Simulation summary

| Crystal | Space group | Method | Formation energy [eV/atom] | expt. |
|---|---|---|---|---|
| Ni4HfLu | F-43m, cubic | r2SCAN meta-GGA | -0.4 | - |
| WBr2F | Cmcm, orthorhombic | r²SCAN+U+rVV10 | -1.2 | - |
| Cu2BH3S4 | P1, triclinic | HSEsol | -0.3 | - |
| TlNaO2 | R-3m, rhombohedral | r²SCANh | -1.2 | - |
| Tc2Ba3O7 | I4/mmm, tetragonal | HSE06 hybrid DFT | -2.4 | - |
| Mn2CoPt4 | P2/m | r2SCAN meta-GGA | -0.5 | - |
| RbTl3PbTe3 | C2/m | r²SCAN+rVV10 | -0.6 | - |
| CoMgH7 | C2/c, monoclinic | GGA-PBEsol | -0.1 | - |
| GaRh4Co2Ge | R-3m, rhombohedral | r2SCAN meta-GGA | -0.4 | - |
| Cs2Sn2S5 | C2/c | r²SCAN+rVV10 | -0.9 | - |
| LBO | Cm, monoclinic | r²SCANh | -2.5 | Li2B6O10 (Pna21): formation enthalpy -1113.7 kcal/mol (polycrystal, 298 K, solution calorimetry) |
| Ni3Ba2F12 | P-1, triclinic | r²SCAN+U | -2.8 | - |
| SrCsTeCl | P4/mmm, tetragonal | r²SCAN+rVV10 | -2.1 | - |
| SnPtSb | P2_13, cubic | r2SCAN meta-GGA | -0.4 | - |
| Mo2Cl9 | P1, triclinic | r²SCAN+U+rVV10 | -0.9 | - |
| RhCs2F5 | P4/mmm, tetragonal | r²SCAN+rVV10 | -2.5 | - |
| U2Ag9Al8 | R-3m | GGA-PBE | 0.0 | - |
| BiIn2Au3 | P6_3mc, hexagonal | r2SCAN meta-GGA | -0.1 | - |
| Yb7Sr2As6 | R-3, rhombohedral | GGA-PBE | -1.1 | - |
| perovskite-type rubidium tantalate | - | r²SCAN+rVV10 | -2.9 | - |
| MgFeF6 | C2 | r²SCAN+U | -2.7 | - |
| CuCrSe2 | R3m | r²SCAN+rVV10 | -0.6 | - |
| HgRb3F5 | P4/mmm, tetragonal | r2SCAN meta-GGA | -2.5 | - |
| CdCN2 | R-3m | r²SCAN+rVV10 | -0.1 | - |